Computed values

| crystal | system | method | remark | result |
|---|---|---|---|---|
| cleavage of adsorbed cyclo[CH(SiH₃)CHCHCHCH] into adsorbed cyclopentadienyl and adsorbed SiH₃ on the Si-terminated Mo₅Si₃(110) surface | - | optB88-vdW//rev-vdW-DF2 | not checked against measurements | reaction energy relative to isolated adsorbed species, without coadsorbate interactions -0.39 eV |
| reaction CH4* → CH3* + H* on Si-terminated PtSi(011) (axes b < a < c) precovered with 3.8 CH3 per nm² | surface cell area 1.58 nm² | optB88-vdW//rev-vdW-DF2 | not checked against measurements | reaction energy relative to isolated adsorbed species, without coadsorbate interactions -0.89 eV |
| the reaction Al(C2H5)* + H* → Al* + C2H6* on Al-terminated Ni2Al3(10-11) | - | optB88-vdW//rev-vdW-DF2 | this method puts whole depositions too far uphill | reaction energy relative to isolated adsorbed species, without coadsorbate interactions 0.20 eV |
| reaction Ti(N(CH3)2)2Cl2* + Si* → Ti(N(CH3)2)2Cl* + SiCl* on Si/Ti-terminated Ti5Si3(0001) | - | r2SCAN+rVV10//rev-vdW-DF2 | this method puts whole depositions too far uphill; run without spin, with rev-vdW-DF2's change with spin added; the program warned about an electronic state | reaction energy relative to isolated adsorbed species, without coadsorbate interactions 0.24 eV |
| SiH₄* + Br* → SiH₃* + HBr* on Si-terminated tetragonal MoSi₂(112) at a precoverage of 6.5 Br/nm² | surface cell area 1.24 nm² | RPBE//rev-vdW-DF2 | not checked against measurements; the surface itself rearranges; the layer rearranges into a higher form than its reference, and a lower one may exist; the layer has a lower arrangement that the search missed | reaction energy relative to isolated adsorbed species, without coadsorbate interactions 0.83 eV |
| the reaction SiH2N(C(CH3)(NCH3))(CH3)* → Me-amd* + SiH2* on Co(0001) | Me-amd: N,N'-dimethylacetamidinate | RPBE//rev-vdW-DF2 | not checked against measurements | reaction energy relative to isolated adsorbed species, without coadsorbate interactions 0.05 eV |
| MgF2(110) | ligand transfer F* + AlCl3 → Cl* + AlFCl2, which hands Cl to a top Mg atom (originally bonded to 5 F), 1.58 nm² cell | r2SCAN+rVV10 | not checked against measurements; the ligand ends on another atom | ΔE_rxn (separated reactants → separated products) 0.12 eV |
| dissociation of adsorbed N₂O into adsorbed NO and N on CH₃-precovered Ru(0001) (5.9 CH₃ per nm²) | surface cell area 1.02 nm² | RPBE//rev-vdW-DF2 | not checked against measurements | reaction energy relative to isolated adsorbed species, without coadsorbate interactions -2.00 eV |